Simulation summary

r2SCAN+rVV10 run on substrate-free ZrO2 film with a thickness of 8 cation layers, cut parallel to the (101) plane of the polar Pca21 crystal, polar axis c, with 1 × (Cl⁻ added on the positive face and H⁺ added on the negative face) per 37 Å² cell (remark: not checked against measurements; sensitive to the arrangement of H; the k-mesh can miss a band edge) finished: electron affinity (from the bulk band edge, polarization's positive face) = 2.91 eV, electron affinity (from the bulk band edge, polarization's negative face) = 1.77 eV
r2SCAN+rVV10 run on substrate-free HfO2 film 6 cation layers thick, cut parallel to the (100) plane of the antipolar Pbca crystal, indexed on a 10.0 × 5.2 × 5.0 Å cell, with 1 H2O taken up on each face per 26 Å² cell (remark: not checked against measurements; sensitive to the arrangement of H; the k-mesh can miss a band edge) finished: electron affinity (from the bulk band edge, mean of both faces) = 2.15 eV
r2SCAN+rVV10 run on substrate-free Hf0.5Zr0.5O2 film with a thickness of 8 cation layers, cut parallel to the (110) plane of the polar Pca21 crystal, polar axis c, Hf and Zr in alternate planes, with 3 × (O replaced by 2 F) on each face per 37 Å² cell (remark: not checked against measurements; it may have no barrier to the lower form; only metastable; the k-mesh can miss a band edge) finished: electron affinity (from the bulk band edge, mean of both faces) = 5.25 eV
one-shot HSE06 on r2SCAN+rVV10 orbitals and geometries run on free-standing (0001)-cut membrane of corundum-structured Al2O3 (R-3c) comprising 12 cationic layers, indexed on a 4.8 × 4.8 × 13.0 Å cell, bare (remark: not checked against measurements; the k-mesh can miss a band edge) finished: electron affinity (from the bulk band edge, mean of both faces) = -0.59 eV
one-shot HSE06 on r2SCAN+rVV10 orbitals and geometries run on 4-cation-layer rutile (P42/mnm) TiO2(110) slab in vacuum, 2×1 cell, with 2 HF taken up on each face per 38 Å² cell (remark: not checked against measurements; sensitive to the arrangement of H; one-shot gaps come out too wide in this compound; the k-mesh can miss a band edge) finished: electron affinity (mean of both faces) = 4.07 eV, computed band gap (counting any surface states) = 3.99 eV
one-shot HSE06 on r2SCAN+rVV10 orbitals and geometries run on a free-standing (0001) film of 6 cation layers cut from α (corundum, R-3c) Ga2O3, indexed on a 5.0 × 5.0 × 13.4 Å cell, with 1 H2O taken up on each face per 22 Å² cell (remark: not checked against measurements; sensitive to the arrangement of H; the k-mesh can miss a band edge) finished: electron affinity (from the bulk band edge, mean of both faces) = 4.19 eV
r2SCAN+rVV10 run on a free-standing (100) film of 7 cation layers cut from body-centred tetragonal (P42/mnm) AlN, indexed on a 5.3 × 5.3 × 3.1 Å cell, bare (remark: not checked against measurements; the k-mesh can miss a band edge) finished: electron affinity (from the bulk band edge, mean of both faces) = 1.71 eV
HSE06 on r2SCAN+rVV10 geometries run on unsupported (100) thin film of fluorite-structured CeO2 (Fm-3m) with 6 cation layers, with 4 H2O taken up on each face per 29 Å² cell (remark: not checked against measurements; some molecules are loosely bound and turn easily; sensitive to the arrangement of H; the k-mesh can miss a band edge) finished: electron affinity (from the bulk band edge, mean of both faces) = 4.57 eV